Calculated properties

am-InGaZnO4, O atom (bonded to 1 In, 1 Ga and 1 Zn; 2.89 Å from the defect) at an O vacancy (charge +2; the missing O was bonded to 1 In, 1 Ga and 1 Zn; nearest metals In at 2.2 Å, Ga at 2.4 Å, Zn at 2.7 Å, Zn at 2.8 Å and In at 3.2 Å) by LAK on r2SCAN geometries (remark: such values missed their lab check; a learned potential made the glass) -> nuclear quadrupole coupling constant C_Q of ¹⁷O 3.62 MHz